a-Ga-Zn-O (cation ratio Ga:Zn = 2:1), Ga atom (bonded to 4 O; 3.70 Å from the defect) at interstitial H (charge -1; as H on metal; nearest metals Ga at 1.6 Å, Zn at 1.8 Å, Zn at 3.0 Å, Ga at 3.4 Å and Ga at 3.4 Å) by HSE06 on r²SCAN geometries (remark: such values missed their lab check; a learned potential made the glass; usually not the lowest form at this charge) -> ⁷¹Ga quadrupolar coupling constant C_Q -15.3 MHz
In-Ga-Zn oxide (amorphous, 1:4:1 metal atomic ratio), Ga atom (bonded to 6 O; 3.30 Å from the defect) at interstitial H (charge -1; as H on metal; nearest metals Ga at 1.6 Å, Ga at 1.6 Å, Ga at 2.5 Å, Ga at 3.1 Å and Ga at 3.3 Å) by HSE06 on r²SCAN geometries (remark: such values missed their lab check; a learned potential made the glass; usually not the lowest form at this charge; includes a lasting rearrangement of the glass) -> ⁷¹Ga quadrupolar coupling constant C_Q -12.7 MHz
amorphous Ga2O3, Ga atom (bonded to 4 O; 2.38 Å from the defect) at an O vacancy holding two H (charge +2; as one H on metal and a hydroxyl; the missing O was bonded to 3 Ga; nearest metals Ga at 1.9 Å, Ga at 2.3 Å, Ga at 2.5 Å, Ga at 2.7 Å and Ga at 2.9 Å) by LAK on r²SCAN geometries (remark: such values missed their lab check; a learned potential made the glass) -> ⁷¹Ga quadrupolar coupling constant C_Q 26.9 MHz
a-In-Ga-O (cation ratio In:Ga = 1:2), Ga atom (bonded to 5 O; 3.77 Å from the defect) at an O vacancy with one H 3.6 Å away (charge -1; as H on metal; the missing O was bonded to 1 In and 2 Ga; the metals nearest to the vacant site are In at 1.5 Å, Ga at 1.7 Å, In at 2.5 Å, Ga at 3.0 Å and Ga at 3.3 Å) by LAK on r²SCAN geometries (remark: such values missed their lab check; a learned potential made the glass; metals trap two of the electrons, and in HSE06 such forms are almost never as stable as charge +1) -> ⁷¹Ga quadrupolar coupling constant C_Q -23.4 MHz
a-Ga-Zn-O (cation ratio Ga:Zn = 1:1), Ga atom (bonded to 5 O at 1.83 to 2.19 Å), melt-quench model no. 4, without defects by r²SCAN with semicore states (remark: such values missed their lab check; a learned potential made the glass) -> ⁷¹Ga quadrupolar coupling constant C_Q -18.7 MHz